First-principles data

We ran DFT-r2SCAN on SiO2 (silica) (P3_121, trigonal) (α-quartz structure, uniaxial strain perpendicular to the (11-20) plane, in-plane lattice parameters fixed) and found that its length of the most stretched Si–O bond at 0% tensile strain is 1.617 Å, its length of the most stretched Si–O bond at 1.2% tensile strain is 1.617 Å, its length of the most stretched Si–O bond at 3% tensile strain is 1.619 Å, its length of the most stretched Si–O bond at 6% tensile strain is 1.624 Å, its length of the most stretched Si–O bond at 9% tensile strain is 1.633 Å and its length of the most stretched Si–O bond at 12% tensile strain is 1.648 Å.